Computed values

| compound | case | method | remark | free-surface segregation energy from a substitutional site in bulk NiSi2 (negative if bound), solute on the NiSi2 fracture surface [eV] |
|---|---|---|---|---|
| Cu replacing Si at the NiSi2(111)/TiN(111) coincidence interface (Si-terminated NiSi2, Ti-terminated TiN) | one solute atom per 0.88 nm², matched at 7:12 surface cells, rotated by 10.9°, TiN strained by -2.8% and -2.8% | DFT-r2SCAN | not checked against measurements; an idealized interface, with no sites tried inside the TiN; the conductor would break within itself first | 0.60 |